Crystal  Symmetry  System  Method  Remark  Result
InP  -  vacancy–Sn complex (V$_\text{In}$–Sn$_\text{In}$)  HSE  Sn_In–v_In can rearrange into a lower defect; v_In can rearrange into a lower defect  pair binding energy for (Sn$_\text{In}$-V$_\text{In}$) (q = -1) formed from Sn$_\text{In}$ (q = +1) + V$_\text{In}$ (q = -2) (positive = bound) 0.67 eV; pair binding energy for (Sn$_\text{In}$-V$_\text{In}$) (q = -2) formed from Sn$_\text{In}$ (q = +1) + V$_\text{In}$ (q = -3) (positive = bound) 0.92 eV
monoclinic ZrHfO$_{4}$  Pc, no. 7  Y–Al complex (Y$_\text{Zr}$–Al$_\text{Hf}$), ordered alloy structure  HSE  the host may rearrange around Al_Hf–Y_Zr(0)  pair binding energy for (Al$_\text{Hf}$-Y$_\text{Zr}$) (q = 0) formed from Al$_\text{Hf}$ (q = 0) + Y$_\text{Zr}$ (q = 0) (positive = bound) 1.33 eV
wurtzite GaN  P63mc  Be on Ga's site next to Ca on Ga's site  HSE  -  pair binding energy for (Be$_\text{Ga}$-Ca$_\text{Ga}$) (q = 0) formed from Be$_\text{Ga}$ (q = 0) + Ca$_\text{Ga}$ (q = 0) (positive = bound) 0.98 eV; pair binding energy for (Be$_\text{Ga}$-Ca$_\text{Ga}$) (q = -1) formed from Be$_\text{Ga}$ (q = -1) + Ca$_\text{Ga}$ (q = 0) (positive = bound) 0.57 eV; pair binding energy for (Be$_\text{Ga}$-Ca$_\text{Ga}$) (q = -2) formed from Be$_\text{Ga}$ (q = -1) + Ca$_\text{Ga}$ (q = -1) (positive = bound) -0.35 eV
monoclinic ZnGaInO$_{4}$  P2/m, no. 10  vacancy–Hf complex (V$_\text{Ga}$–Hf$_\text{In}$), ordered alloy structure  HSE  Hf_In–v_Ga can rearrange into a lower defect; the host may rearrange around v_Ga(0); v_Ga can rearrange into a lower defect  pair binding energy for E$_{F}$ at midgap (positive = bound) 0.66 eV; pair binding energy for neutral pair from neutral constituents (positive = bound) 1.65 eV
alpha-quartz SiO2  P3221  As on Si's site next to a vacancy of O  PBE0  -  pair binding energy for (As$_\text{Si}$-V$_\text{O}$) (q = 0) formed from As$_\text{Si}$ (q = 0) + V$_\text{O}$ (q = 0) (positive = bound) 2.25 eV; pair binding energy for (As$_\text{Si}$-V$_\text{O}$) (q = -1) formed from As$_\text{Si}$ (q = -1) + V$_\text{O}$ (q = 0) (positive = bound) 1.19 eV
baddeleyite-type HfO$_{2}$  -  S–F complex (S$_\text{O}$–F$_\text{O}$)  HSE  F_O–S_O(+5) may not be converged; a level of F_O–S_O may be missing  pair binding energy for (F$_\text{O}$-S$_\text{O}$) (q = +5) formed from F$_\text{O}$ (q = +1) + S$_\text{O}$ (q = +4) (positive = bound) -0.59 eV
monoclinic ZrO2  P21/c  Sr on Zr's site next to Ta on Zr's site  r²SCAN  the host may rearrange around Sr_Zr–Ta_Zr(+1); the host may rearrange around Sr_Zr(0)  pair binding energy for (Sr$_\text{Zr}$-Ta$_\text{Zr}$) (q = +1) formed from Sr$_\text{Zr}$ (q = 0) + Ta$_\text{Zr}$ (q = +1) (positive = bound) 0.11 eV
β-Si$_{3}$N$_{4}$  P6$_{3}$/m, no. 176  Mg–Mg complex (Mg$_\text{Si}$–Mg$_\text{Si}$)  HSE  Mg_Si–Mg_Si(-4) may not be converged  pair binding energy for (Mg$_\text{Si}$-Mg$_\text{Si}$) (q = -4) formed from Mg$_\text{Si}$ (q = -2) + Mg$_\text{Si}$ (q = -2) (positive = bound) -2.40 eV